{"compound": "Nb2Cr2C3", "space_group": "C2/m", "system": "(001) surface", "method": "r²SCAN", "surface energy [J/m2]": 2.10}
{"compound": "ZrRuTe", "space_group": "F-43m", "system": "(331) surface", "method": "r2SCAN+rVV10", "remark": "may be polar", "surface energy [J/m2]": 1.82}
{"compound": "TiGeO4", "space_group": "P2/c", "system": "(010) surface", "method": "r²SCAN", "surface energy [J/m2]": 1.11}
{"compound": "hexagonal VSe", "space_group": "P6_3/mmc, hexagonal", "system": "(10-12) surface", "method": "r²SCAN", "surface energy [J/m2]": 1.00}
{"compound": "tetragonal Sn2InY", "space_group": "P4/mmm, tetragonal", "system": "(2 2 1) surface", "method": "GGA-PBEsol", "surface energy [J/m2]": 0.72}
{"compound": "orthorhombic PdBiPr4Se3", "space_group": "Amm2, orthorhombic", "system": "(1 2 2) surface", "method": "r2SCAN+rVV10", "surface energy [J/m2]": 0.90}
{"compound": "hexagonal Pb3Tm5Ge", "space_group": "P6_3/mcm, hexagonal", "system": "(21-32) surface", "method": "GGA-PBEsol", "surface energy [J/m2]": 1.20}
{"compound": "CdZn3Sb2Te3", "space_group": "P2221", "system": "(011) surface", "method": "r2SCAN+rVV10", "remark": "may be polar", "surface energy [J/m2]": 0.47}
{"compound": "NOF3", "space_group": "R3m", "system": "(01-12) surface", "method": "r2SCAN+rVV10", "surface energy [J/m2]": 0.07}
{"compound": "Sr(N3)F", "space_group": "P-6m2", "system": "(11-23) surface", "method": "r²SCAN", "surface energy [J/m2]": 0.42}
{"compound": "Pb4Zr3TiO12", "space_group": "Pm", "system": "(010) surface", "method": "r²SCAN", "surface energy [J/m2]": 1.24}
{"compound": "orthorhombic Ta2YO6", "space_group": "Pmc2_1, orthorhombic", "system": "(0 1 1) surface", "method": "r²SCAN", "surface energy [J/m2]": 1.10}
{"compound": "orthorhombic Re4PrSi2", "space_group": "Cmmm, orthorhombic", "system": "(0 1 0) surface", "method": "r²SCAN", "surface energy [J/m2]": 1.57}
{"compound": "monoclinic InMg2AgSe4", "space_group": "Cm, monoclinic", "system": "(3 1 -1) surface", "method": "r2SCAN+rVV10", "surface energy [J/m2]": 0.55}
{"compound": "Ta2NbB2", "space_group": "P4/mbm", "system": "(100) surface", "method": "r²SCAN", "surface energy [J/m2]": 3.41}
{"compound": "ZnAlNOF6", "space_group": "C2/m", "system": "(10-1) surface", "method": "r2SCAN+rVV10", "surface energy [J/m2]": 0.60}
{"compound": "WCrSi4", "space_group": "P6422", "system": "(10-12) surface, no spin", "method": "r²SCAN", "surface energy [J/m2]": 2.10}
{"compound": "CaGdCo4As4", "space_group": "P4/mmm", "system": "(001) surface", "method": "r²SCAN", "surface energy [J/m2]": 0.82}
{"compound": "AgInSiSe4", "space_group": "I-4", "system": "(105) surface", "method": "r2SCAN+rVV10", "surface energy [J/m2]": 0.49}
{"compound": "hexagonal Hf3Sc2BP3", "space_group": "P6_3/mcm, hexagonal", "system": "(10-10) surface", "method": "GGA-PBEsol", "surface energy [J/m2]": 1.59}
{"compound": "Bi8TiF6", "space_group": "P21/m", "system": "(010) surface", "method": "r²SCAN", "surface energy [J/m2]": 0.14}
{"compound": "LuGaO3", "space_group": "P63cm", "system": "(21-30) surface", "method": "r²SCAN", "surface energy [J/m2]": 1.17}
{"compound": "trigonal V4S7", "space_group": "P-3, trigonal", "system": "(12-31) surface", "method": "r²SCAN", "surface energy [J/m2]": 0.45}
{"compound": "triclinic Zr3Lu4O12", "space_group": "P-1, triclinic", "system": "(2 0 -1) surface", "method": "r2SCAN+rVV10", "surface energy [J/m2]": 1.45}
{"compound": "monoclinic ordered CdSbAs0.25P0.75", "space_group": "C2, monoclinic", "system": "(1 1 3) surface", "method": "r²SCAN", "remark": "may be polar", "surface energy [J/m2]": 0.45}
{"compound": "triclinic TlSbSeS", "space_group": "P-1, triclinic", "system": "(0 0 1) surface", "method": "r2SCAN+rVV10", "surface energy [J/m2]": 0.28}
{"compound": "monoclinic SrSeF", "space_group": "C2/m, monoclinic", "system": "(1 1 -2) surface", "method": "r2SCAN+U", "remark": "perhaps lowered by a distortion", "surface energy [J/m2]": 0.33}
{"compound": "Co7Ni8Ga", "space_group": "Pmm2", "system": "(112) surface", "method": "r²SCAN", "surface energy [J/m2]": 2.39}
{"compound": "Sc7Ti4N12", "space_group": "P1", "system": "(021) surface", "method": "r²SCAN", "surface energy [J/m2]": 1.28}
{"compound": "Ca2Fe2N3", "space_group": "C2/m", "system": "(11-1) surface", "method": "r²SCAN", "surface energy [J/m2]": 1.00}
{"compound": "cubic CdTe3", "space_group": "Im-3m, cubic", "system": "(3 1 0) surface", "method": "r2SCAN+rVV10", "surface energy [J/m2]": 0.39}
{"compound": "monoclinic BiCs3Te3", "space_group": "C2/c, monoclinic", "system": "(1 0 1) surface", "method": "r2SCAN+rVV10", "surface energy [J/m2]": 0.20}